First-principles data

When the yttrium hafnium platinum silicide YHfPt4Si2 (space group P-6m2) is calculated with PET-OMat-S (machine-learned potential), the volume is 17.6 Å³ per atom.